DFT results

We ran DFT-LDA on Cu<sub>3</sub>KRbCsAsP [R3m, No. 160] (2/2 superlattice) and found that its hole conductivity effective mass (directional harmonic mean) is 1.119 m₀.

When WMoN<sub>4</sub> [P-6m2, No. 187] (1/1 superlattice) is calculated with HSE06 hybrid DFT, the cell volume per atom is 9.3 Å³ per atom.

We ran HSE06 hybrid DFT on a two-dimensional crystal of ZnSnS<sub>2</sub> (bilayer, 180° twist, S above a hollow site) and found that its N(E) within ~0.2 eV of E<sub>F</sub> is 0.211 states/eV per atom.

We ran r2SCAN meta-GGA on CuAgAs2S2 [Pmc2_1] (superlattice with 1/1 periodicity) and found that its cell volume per atom is 21.2 Å³ per atom.